Calculated properties

CaTiPt [P4/nmm] was studied in r²SCAN, where its net spin moment equals 0.0 μB/atom.

monoclinic SnLa4PS2 [P2/m] was studied in r2SCAN+rVV10, where its unscreened free-carrier plasma energy ħω_p equals 3.02 eV, its minimum Drude plasma frequency over polarization directions equals 2.95 eV, its energy of the lowest plasmon mode equals 11.74 eV, its solar absorptance of an opaque sample equals 65 %, its daylight transmittance of a 10 nm film equals 51 % and its hyperbolic spectral bandwidth Δ(ħω) equals 0.00 eV.

Within r²SCAN, orthorhombic Sc6SiS4 [Cmcm] is found to have a shortest Sc–S distance of 2.49 Å and a shortest Sc–Si distance of 2.69 Å.

Within r²SCAN, tetragonal CuVTi2 [P4/mmm] is found to have a shortest Ti–Cu distance of 2.67 Å and a shortest Ti–V distance of 2.72 Å.